PBE predicts that Al on Al(100), at 235 K and 0.1 ML/s has a downward interlayer diffusion barrier of 0.416 eV. VASP (PBE) predicts that Ag deposited on Pd(100) at 425 K and 100 ML/s has a downward interlayer diffusion barrier of 0.469 eV, a log10 of the number of islands per cm² of 12.63, a fraction of the seed layer still exposed at 1 ML of 13.7 % and an atoms embedded in the seed layer by exchange of 0.0 %. VASP (PBE) gives Au grown on −2%-strained Pd(100) at 370 K and a deposition rate of 0.2 ML/s a downward interlayer diffusion barrier of 0.488 eV, a log10 of the number of islands per cm² of 12.30, a fraction of the seed layer still exposed at 1 ML of 1.51 % and an atoms embedded in the seed layer by exchange of 0.0 %.